LDA run on trizinc diantimonide (Zn3Sb2) (space group P-1, No. 2) finished: electronic DOS in a window of about ±0.4 eV centered on the Fermi energy = 0.075 states/eV per atom
r2SCAN run on Au9In3BiSb2 (space group R3, No. 146) finished: electronic DOS in a window of about ±0.4 eV centered on the Fermi energy = 0.312 states/eV per atom
PBEsol run on Ba2Au (space group I4/mmm, No. 139), point defect La_Ba, 1 of 18 replaced finished: electronic DOS in a window of about ±0.4 eV centered on the Fermi energy = 0.896 states/eV per atom
HSEsol run on SrCu (space group Pnma) finished: electronic DOS in a window of about ±0.4 eV centered on the Fermi energy = 0.479 states/eV per atom